DFT results

r²SCAN gives W3Ag2Ni (P4/mmm) a formation energy from the elements of 0.55 eV/atom.
DFT-LDA predicts that Mg2Al (Cmcm) (remark: doubtful: it includes the strain energy of another functional's geometry) has a formation energy from the elements of 0.02 eV/atom.
GGA-PBEsol gives monoclinic Al1 Cu2 In1 O4 (P2/m) a mean atomic volume of 11.7 A^3/atom.
PET-OMat-S (machine-learned potential) gives rhombohedral Fe2 In1 O6 Ta1 (R3) (remark: without LO-TO splitting) a highest phonon wavenumber at q = 0 (without LO–TO splitting) of 721 cm⁻¹.
GGA-PBEsol predicts that orthorhombic Al2 In3 P3 Sb2 (Imm2) (-1% uniaxial deformation along [100]) has an effective mass of electrons of 0.07 m_e.
GGA-PBEsol gives SrPdBr6 (R-3) a mean atomic volume of 29.3 A^3/atom.
WC gives hexagonal Ni1 Ru7 (P-6m2) a density of states N(E) averaged over approximately E<sub>F</sub> ± 0.2 eV of 1.123 states/eV per atom.
rVV10 gives C2N2S3 (Pnma) a lowest zone-center optical phonon frequency (negative if imaginary) of 40.26 cm⁻¹.
MACE-MPA-0 (machine-learned potential) gives monoclinic Ag2 S3 Sn1 Te1 Zn1 (Cm) an incompressibility of 43 GPa.
r²SCAN predicts that BeAg2SiTe3S (P1) has an absorption edge at α = 10 μm⁻¹ of 2.238 eV, a reflectivity at 589 nm of 32.40 %, a RI at 589 nm of 3.632, an extinction coefficient k at 589 nm of 0.183, a RI at 193 nm of 1.770 and an extinction coefficient k at 193 nm of 2.000.
r²SCAN gives rhombohedral Br1 F2 Na1 (R-3m) a computed lowest direct band-gap energy E<sub>dir</sub> of 1.945 eV.
SCAN predicts that Ta2Mo2CN3 (P3m1) (+0.5% uniaxial strain along [0001]) has a density of states N(E) averaged over approximately E<sub>F</sub> ± 0.2 eV of 0.311 states/eV per atom.
r²SCAN predicts that trigonal Mg1 S3 Zn2 (P-3m1) has a D<sub>calc</sub> of 4.173 g/cc, a mean NN distance of 2.549 Å, an a of 3.613 Å, a c of 17.69 Å and an average nearest-neighbor distance at the 6-coordinate S site of 2.554 Å.
r²SCAN predicts that cubic Al1 Ir1 Mg1 Rh1 (F-43m) ((001)-plane biaxial strain: +3%, cell clamped out of plane) has a mean NN distance of 2.672 Å, a distance from rhodium to the closest atom in its first coordination shell of 2.672 Å and a maximum first-shell Rh–neighbour separation r<sub>max</sub> of 2.672 Å.
r2SCAN+rVV10 gives monoclinic Pt1 S8 Sn2 Ta1 (P2/m) (ε<sub>biax</sub> = +1% in the (001) plane) a mean atomic volume of 21.7 A^3/atom.
HSE06+D3 predicts that trigonal Pt5 S8 Se2 (P-3m1) (under an applied pressure of 1 GPa) has a computed E<sub>g</sub> of 0.75 eV.